DFT results

the polar Pca2₁ phase of ZrO$_{2}$ with 3.12 cat.% Nb and N on 1.56% of anion sites (stress-free, one quasi-random Zr31NbO63N cell) was studied in r²SCAN+rVV10, where its V per cation equals 33.85 Å3 and its avg. polar displacement of anions vs. ideal fluorite lattice sites equals 0.286 angstrom.